Compound & Symmetry & Functional & Remark & E$_{f}$ [eV atom⁻¹] \\
\hline
Sr$_{4}$S$_{3}$O & Pm$\bar{3}$m & DFT (PBE) & - & -2.15 \\
Zr$_{2}$HfCN$_{2}$ & P3m1 & DFT (PBE) & - & -1.53 \\
B$_{2}$NP & Pmc2$_{1}$ & DFT (PBE) & - & -0.38 \\
Al$_{3}$PN$_{2}$ & I$\bar{4}$m2 & DFT (r2SCAN) & doubtful: it includes the strain energy of another functional's geometry & -1.05 \\
L21 InPd$_{2}$Sc & - & DFT (LDA) & - & -0.88 \\
In$_{3}$CuAg & P3m1 & DFT (PBEsol) & - & 0.04 \\
Ti$_{2}$MoHfN$_{4}$ & P4mm & r2SCAN+SOC & doubtful: it includes the strain energy of another functional's geometry & -1.47 \\
ZnAl2Se4 & I-4 & rev-vdW-DF2 & - & -0.85 \\